Computed values

Compound & Case & Functional & Remark & Result \\
\hline
interfacial diffusion of In at the Rh(111)/α-Al$_2$O$_3$(0001) coincidence interface with Al termination & near-coincidence 3:1 cell, rotated through 30°, Al$_2$O$_3$ layer under -2.2% and -2.2% in-plane strain & r2SCAN & this method missed its lab check; an idealized interface; the cell's two interfaces act on each other across the thin layer & ΔE$_{seg}$ (reference: most stable solute site in bulk Rh, negative = segregation favored) -0.37 eV \\
Ag at the Σ9 (114)[1$\bar{1}$0] symmetric tilt grain boundary in fcc Rh & GB solute coverage = 0.82 atoms nm⁻² & RPBE & the same calculation in r2SCAN missed its lab check & segregation energy at the most favorable segregation site, referenced to the lowest-energy bulk Rh site (negative means segregation is favorable) -0.74 eV \\